First-principles data

Calculations on a (110)-oriented surface of tetragonal TaMoN (space group P4/nmm, No. 129) (film thickness 10.8 Å) with HSE12s yield a calculated E_g of 0.0 eV.

Calculations on the (110) surface of YRhPdZn (space group F-43m) (9.1 Å film) with hybrid DFT (HSE06) yield a calculated E_g of 0.0 eV.

With HSE12s, we obtain for a (010)-oriented surface of orthorhombic Ag2GeSTe2 (space group Cmc21, No. 36) (film thickness 7.3 Å) a calculated E_g of 1.5 eV.

Calculations on a (010)-oriented surface of orthorhombic AgSn2Se3 (space group Immm, No. 71) (film thickness 8.6 Å) with DFT-PBEsol yield a calculated E_g of 0.0 eV.